{"formula": "Mg2Cd4S3Se3", "sg": "P3m1", "case": "at 3 GPa", "xc": "DFT-r2SCAN", "unit cell dimension a [Å]": 4.138, "length of lattice vector c [Å]": 20.19, "mass density [g/cm³]": 4.612, "average nearest-neighbor distance ⟨d_NN⟩ [Å]": 2.503, "minimum first-shell distance around Mg [Å]": 2.414, "maximum first-shell bond length around magnesium [Å]": 2.536}
{"formula": "TeS", "sg": "P1", "xc": "DFT-PBEsol", "unit cell dimension a [Å]": 4.061, "b-axis lattice constant [Å]": 4.179, "length of lattice vector c [Å]": 10.49, "mass density [g/cm³]": 5.074, "average nearest-neighbor distance ⟨d_NN⟩ [Å]": 2.382, "minimum first-shell distance around Te [Å]": 2.506}